Calculated properties

substrate-free film of 10 cation planes cut parallel to (110) from a halite-type AlN crystal (Fm-3m), (2×2) cell, 2 H₂O(ads)/46 Å² on each side by LDA on r2SCAN+rVV10 geometries (remark: not checked against measurements; sensitive to the arrangement of H) -> magnitude of the vacuum potential step across the slab 0.00 eV
Si₂H₆ adsorbed on Si-terminated tetragonal MoSi₂(112) precovered with 9.7 CO per nm², lateral cell area: 1.24 nm² by rev-vdW-DF2 (remark: the surface itself rearranges; the layer has a lower arrangement that the search missed; may include a further rebuilding of the surface) -> longest Si-H bond length in the adsorbate 1.51 Å, Si-Si bond length of the adsorbed species 2.35 Å
ordered Hf₀.₅Zr₀.₅O₂ (Pc, #7), N_O-Ga_Hf associate, polar orthorhombic polymorph, (001) planes occupied alternately by hafnium and zirconium, defect of net charge +2 at the oxygen position 2.12 to 2.24 Å from 2 Hf and 2.15 to 2.26 Å from 2 Zr by r²SCAN -> Q_Zr (Bader, single atom at r = 3.7 Å from the defect centre) 2.69 e, Q_O (Bader, single atom at r = 4.8 Å from the defect centre) -1.31 e, Q_Zr (Bader, single atom at r = 5.5 Å from the defect centre) 2.69 e
SiO₂/4H-SiC stack with (0001) and (000-1) interfaces, Si atom (bonded to 3 C at 1.86 to 1.88 Å and 1 S at 2.27 Å; bonded to the added S; 0.8 Å into the 4H-SiC from the interface at the Si face (0001) of 4H-SiC) at a Si dangling bond (backed by three C) with added SH (charge +1; spin moment 1 μB; 0.7 Å into the amorphous SiO2 from the interface at the Si face (0001) of 4H-SiC) in a stack by HSE06 ΔSCF (remark: atoms' shifts narrowly missed their lab check; one small model of the interface; the mean of any spin-split line; the frozen core made Si's shifts 12% too large in test molecules) -> Si 2p binding energy shift with respect to the same atom without the defect 1.54 eV
V_O with added N near the a-SiO₂/a-InGaZnO₄ interface, d_int = 2.2 Å (in a-InGaZnO₄, from interface #2) by r²SCAN (remark: one site in one model; the defect moves or rebonds away from this site; an unsure charge correction; a lower structure may be missing; the passivant doesn't stay bonded at the defect; includes a wider rearrangement of the stack; not checked against measurements) -> reaction energy of passivation with N₂ as the atomic reservoir, EF at midgap of amorphous InGaZnO₄ (negative if exothermic) 1.43 eV, reaction energy of passivation by NH₃ with release of 3/2 H₂, Fermi level at midgap of amorphous InGaZnO₄ (negative = exothermic) 2.42 eV
m-ZrO₂, Tc_Zr, total magnetic moment 2 μB for q = +1 and 3 μB for q = 0 by HISS (remark: the host also self-traps holes; such values missed their lab check) -> full width at half maximum of the emission band at 0 K for hole capture at charge 0 0.46 eV
HfF₄(100), ligand transfer F* + Al(CH3)3 → CH3* + AlF(CH3)2, which hands CH3 to a top Hf atom (originally bonded to 6 F; already with 2 CH3 in place of as many F), A = 1.52 nm² per surface cell by r2SCAN+rVV10 (remark: not checked against measurements; the ligand ends on another atom; the product has a lower form) -> reaction energy from the separated reactants to the separated products 1.37 eV
vacuum-separated Hf₀.₅Zr₀.₅O₂ (101) slab containing 6 cation planes and constructed from the tetragonal structure (space group P42/nmc), indexed on a 3.6 × 3.6 × 5.2 Å cell, Hf and Zr in alternate planes, with 2 H2O taken up on each face, doped with 1 Si for Hf per 45 Å² cell, dopants in the outermost cation layer at the face with the higher vacuum level before doping by r2SCAN+rVV10 (remark: this method missed its lab check) -> segregation energy, E(Si at this site) − E(Si at slab center) -0.529 eV per Si
amorphous indium gallium zinc oxide with an atomic ratio of In:Ga:Zn = 1:1:2, In atom (bonded to 5 O; 2.39 Å from the defect) at interstitial H (charge -1; as a hydroxyl; nearest metals Zn at 2.2 Å, In at 2.4 Å, Zn at 2.4 Å, Zn at 2.7 Å and Zn at 3.0 Å) by r²SCAN (remark: not checked against measurements; a learned potential made the glass; it may ionize in a larger cell; metals trap two of the electrons, and in HSE06 such forms are almost never as stable as charge +1; without the cell's charged background, about 0.2 eV higher per unit of positive charge; with the core hole its sign may differ) -> initial-state In 1s binding energy relative to the average for indium in the defect-free film 0.00 eV, ΔEB(In 1s, initial state) with respect to the same site in the defect-free cell 0.09 eV
SiC (P6₃mc, #186), Si_C at the C core of the basal-plane 30° Shockley partial dislocation, 4H polytype, Burgers vector 1/3⟨1-100⟩, line along ⟨11-20⟩, glide plane (0001), core structure: glide set, with its core atoms paired along the line, one defect per 12.3 Å of line by r²SCAN (remark: not checked against measurements) -> Fermi level above the bulk VBM at which the defect at the core changes between charge states +1 and 0 0.56 eV, Fermi level above the bulk VBM at which the defect at the core changes between charge states 0 and -1 1.56 eV, Fermi level above the bulk VBM at which the defect in the bulk changes between charge states +1 and 0 0.07 eV
CoSi2 (Fm-3m), interstitial Cr next to a vacancy of Co, in a hole beside the vacant site by GGA-PBEsol (remark: not checked against measurements; it's magnetic in only some functionals) -> formation-energy difference from Cr_Co -1.00 eV, formation energy above that of the most favorable Cr site, at the Co-rich extreme where the formation energy of a native defect falls to zero 1.25 eV, formation energy above that of the most favorable Cr site, at the Si-rich extreme where the formation energy of a native defect falls to zero 0.40 eV, formation energy above that of the most favorable Cr site, for chemical potentials at the middle of their allowed range 0.82 eV
oxidative addition reaction W(CO)₅ + H₂S → WH(SH)(CO)₅ in the gas phase by ωB97X-D3(BJ) -> q_Hirshfeld(W) in the first reactant 0.13 e, r(S-H) for the reacting bond of reactant 2 1.34 Å, Mayer bond order of the second reactant's reacting sulfur–hydrogen bond 0.99, Hirshfeld charge on S in the second reactant -0.13 e